Computed values

Formula, Case, Functional, Remark, Result
the aqueous cleavage of the Si-N bond of Si(NH2)3-NHBH2 (a cluster model of SiBN) by HF with H3O⁺, "3 further explicit waters, etchant at 1 mol/L, its parts already together, associative path", ωB97M-V/SMD//B3LYP-D4, "this method missed its lab check; in ωB97M-V/SMD it lies below a neighboring minimum, so is no barrier from that side", "G_rel of the 2nd TS (H transfer, 25 °C, reference: reactants at infinite separation) -46.8 kJ mol⁻¹"
aqueous cleavage of the Si-O bond of SiF2-O in the ring SiF2O(SiH2O)2 (a cluster model of strained SiO2) by HF with H3O⁺, "3 further explicit waters, etchant at 1 mol/L, its parts already together, associative path", r²SCAN-D4/SMD//B3LYP-D4, "this method missed its lab check; in ωB97M-V/SMD it lies below a neighboring minimum, so is no barrier from that side", "G_rel of the 2nd TS (H transfer, 25 °C, reference: reactants at infinite separation) 33.1 kJ mol⁻¹; ΔG(separated reactants → Si-O cleavage TS3) at 25 °C 36.4 kJ mol⁻¹"
the aqueous cleavage of the Si-O bond of Si(CH2NH2)(OH)2-OSiH3 (a cluster model of a low-k film or a silane's monolayer) by HF with H3O⁺, "3 further explicit waters, etchant at 1 mol/L, its parts already together, associative path", ωB97M-V/C-PCM//B3LYP-D4, "this method missed its lab check; in ωB97M-V/SMD it lies below a neighboring minimum, so is no barrier from that side", "G_rel of the 2nd TS (H transfer, 25 °C, reference: reactants at infinite separation) -87.1 kJ mol⁻¹"
aqueous reaction in which ethaneperoxoic acid oxidizes Si(OH)2F-H at its Si–H bond, "3 further explicit waters, etchant at 1 mol/L, multistep oxidation", ωB97M-V/C-PCM//B3LYP-D4, "this method missed its lab check; probably too high, as this functional overestimates saddles with a long O-O bond", "G(TS2) − G(separated reactants) at 25 °C (TS2: H–O formation, Si–H and O–O cleavage) 103.6 kJ mol⁻¹"
"silicon nitride wet-etch step in which water, aided by NH3, cleaves the Si-N bond of the model cluster Si(OH)3-NHSiH3 in aqueous solution", "3 further explicit waters, etchant at 1 mol/L, associative path", LC-ωPBE-D3(BJ)/SMD//B3LYP-D4, "this method missed its lab check; in ωB97M-V/SMD it lies below a neighboring minimum, so is no barrier from that side", "G_rel of the 2nd TS (H transfer, 25 °C, reference: reactants at infinite separation) 50.7 kJ mol⁻¹; ΔG‡ of TS4 (Si–N bond scission) measured from the separated reactants at 25 °C 33.8 kJ mol⁻¹"
aqueous cleavage of the Si-Ge bond of Si(OSiH3)2(GeH3)-GeH3 (a cluster model of SiGe under its native oxide) by water, "3 further explicit waters, in pure water, direct path with no adduct", r²SCAN-D4/SMD//B3LYP-D4, "this method missed its lab check; in ωB97M-V/SMD it lies below a neighboring minimum, so is no barrier from that side", "G_rel of the 2nd TS (H transfer, 25 °C, reference: reactants at infinite separation) 32.8 kJ mol⁻¹"
aqueous-phase scission of the yttrium–oxygen bond in YF2(H2O)-OY(OH)2(H2O) (a molecular model for Y2O3) by HF, "3 further explicit waters, etchant at 1 mol/L, a path on which the metal first binds the new group", r²SCAN-D4/SMD//B3LYP-D4, "this method missed its lab check; in ωB97M-V/SMD it lies below a neighboring minimum, so is no barrier from that side; includes the metal's uptake of water; the metal may hold too few waters; forms with a further bridge, which can be much lower, were left out", "relative Gibbs energy of TS2 (2 H transfers, 25 °C, separated reactants = 0) -93.9 kJ mol⁻¹"
aqueous cleavage of the B-O bond of [B(OH)F2-OSiH3]⁻ (a cluster model of borosilicate glass) by HF with H3O⁺, "3 further explicit waters, etchant at 1 mol/L, its parts already together, dissociative path", r²SCAN-D4/SMD//B3LYP-D4, "this method missed its lab check; no saddle was found, so a constrained structure stands in for it", Gibbs free energy of TS2 (B–F bond formation with H transfer) relative to the separated reactants at 25 °C 34.2 kJ mol⁻¹
aqueous Si-N scission of SiF3-NHSiH3 (SiN cluster model) by 2 HF, "3 further explicit waters, etchant at 1 mol/L, its parts already together, associative path", LC-ωPBE-D3(BJ)/SMD//B3LYP-D4, "this method missed its lab check; in ωB97M-V/SMD it lies below a neighboring minimum, so is no barrier from that side", "G_rel of the 2nd TS (H transfer, 25 °C, reference: reactants at infinite separation) 6.1 kJ mol⁻¹"
the aqueous cleavage of the Si-Ge bond of Si(GeH3)3-GeH3 (a cluster model of SiGe) by F⁻, "3 further explicit waters, etchant at 1 mol/L, associative path", LC-ωPBE-D3(BJ)/SMD//B3LYP-D4, "this method missed its lab check; no saddle was found, so a constrained structure stands in for it", "Gibbs energy at 25 °C of the second transition state, where the silicon–germanium bond breaks, referenced to infinitely separated reactants 120.3 kJ mol⁻¹"
"aqueous acidic Si–N hydrolysis in a silicon nitride cluster model (ring Si(NH2)2NH(SiH2NH), site Si(NH2)2-NH, acid H3O⁺)", "3 further explicit waters, etchant at 1 mol/L, associative path", ωB97M-V/C-PCM//B3LYP-D4, "this method missed its lab check; in ωB97M-V/SMD it lies below a neighboring minimum, so is no barrier from that side", "G_rel of the 2nd TS (H transfer, 25 °C, reference: reactants at infinite separation) -6.7 kJ mol⁻¹; G(TS3, 2 H transfers) − ΣG(isolated reactants) at 25 °C -13.3 kJ mol⁻¹"
aqueous-phase scission of the germanium–oxygen bond in GeCl(OH)2-OGeH3 (a molecular model for GeO2) by HCl, "3 further explicit waters, etchant at 1 mol/L, its parts already together, associative path", ωB97M-V/SMD//B3LYP-D4, "this method missed its lab check; in ωB97M-V/SMD it lies below a neighboring minimum, so is no barrier from that side", "G_rel of the 2nd TS (H transfer, 25 °C, reference: reactants at infinite separation) 21.5 kJ mol⁻¹"
Ge-O bond-breaking step for Ge (cluster model GeH(GeH3)2-OH) reacting with HF in water, "3 further explicit waters, etchant at 1 mol/L, associative path", PBE0-D3(BJ)/SMD//B3LYP-D4, "this method missed its lab check; no saddle was found, so a constrained structure stands in for it; in ωB97M-V/SMD it lies below a neighboring minimum, so is no barrier from that side", "Gibbs energy at 25 °C of the second transition state, where the germanium–oxygen bond breaks, referenced to infinitely separated reactants 16.8 kJ mol⁻¹"
"Ga(OH)2(H2O)–AsH2 + H3O⁺(aq) (Ga–As acid hydrolysis, GaAs cluster model)", "4 further explicit waters, etchant at 1 mol/L, hydrolysis", r²SCAN-D4/SMD//B3LYP-D4, "this method missed its lab check; no saddle was found, so a constrained structure stands in for it; in ωB97M-V/SMD it lies below a neighboring minimum, so is no barrier from that side; includes the metal's uptake of water; the metal may hold too few waters", "Gibbs energy at 25 °C of the second transition state, where the gallium–arsenic bond breaks, referenced to infinitely separated reactants -1.4 kJ mol⁻¹"
combined attack of HF(aq) and H3O⁺(aq) that cleaves the Si–N bond in silicon nitride modeled as the cluster Si(OH)F2-NHSiH3, "3 further explicit waters, etchant at 1 mol/L, its parts already together, associative path", PBE0-D3(BJ)/SMD//B3LYP-D4, "this method missed its lab check; in ωB97M-V/SMD it lies below a neighboring minimum, so is no barrier from that side", "relative Gibbs energy of TS2 (2 H transfers, 25 °C, separated reactants = 0) 18.1 kJ mol⁻¹"
hydrolysis of the Ge–F bond in [GeF4–F]⁻ by H2O in aqueous solution, "3 further explicit waters, in pure water, associative path", PBE0-D3(BJ)/SMD//B3LYP-D4, "this method missed its lab check; in ωB97M-V/SMD it lies below a neighboring minimum, so is no barrier from that side", "G_rel of the 2nd TS (H transfer, 25 °C, reference: reactants at infinite separation) -18.2 kJ mol⁻¹"